Task: estimate the DD-PBE0 on HSE06 geometries result for an arsenic-for-silicon substitution complexed with an oxygen vacancy in α-quartz SiO₂ [P3₂21] (charge 0, spin 1/2, about C1 symmetry, nucleus: O with 2 Si at 1.62 Å, 1.62 Å from the atom with the most spin, the higher in isotropic coupling's size of 2 such).
Answer: isotropic ¹⁷O hyperfine constant A_iso -63.4 MHz, anisotropic ¹⁷O hyperfine coupling constant b (A∥ = a + 2b) -11.1 MHz, CQ(¹⁷O) -5.05 MHz and spin density integrated over the atom's Voronoi cell 0.068 electrons

Q: What does PBEsol on HSE06 geometries give for interstitial C in monoclinic ZrO2 [P21/c] (charge +3, spin 1/2, about C1 symmetry, nucleus: O with 4 Zr at 2.10 to 2.32 Å, 2.48 Å from the atom with the most spin) (remark: this charge is never the stable one)?
A: The isotropic ¹⁷O hyperfine constant A_iso is -16.2 MHz, the anisotropic ¹⁷O hyperfine coupling constant b (A∥ = a + 2b) is -6.02 MHz, the CQ(¹⁷O) is -1.18 MHz and the spin density integrated over the atom's Voronoi cell is 0.044 electrons.

Task: estimate the r2SCAN on HSE06 geometries result for a vacancy of Al next to interstitial H in α-Al2O3 [R-3c] (charge 0, spin 1, about C1 symmetry, nucleus: O with 4 Al at 1.87 to 2.01 Å, 2.5 Å from the atom with the most spin) (remark: the ground state is unsure; in a test radical the isotropic part was over 25% off the all-electron value).
Answer: isotropic ¹⁷O hyperfine constant A_iso -10.5 MHz and anisotropic ¹⁷O hyperfine coupling constant b (A∥ = a + 2b) -10.5 MHz

Q: What does PBEsol on HSE06 geometries give for the tantalum interstitial in baddeleyite-type HfO₂ (charge -2, spin 1/2, about C1 symmetry, nucleus: O with 4 Hf at 2.16 to 2.25 Å, 3.06 Å from the atom with the most spin) (remark: this charge is never the stable one)?
A: The isotropic ¹⁷O hyperfine constant A_iso is -46.4 MHz, the anisotropic ¹⁷O hyperfine coupling constant b (A∥ = a + 2b) is -8.32 MHz, the CQ(¹⁷O) is -0.57 MHz and the spin density integrated over the atom's Voronoi cell is 0.089 electrons.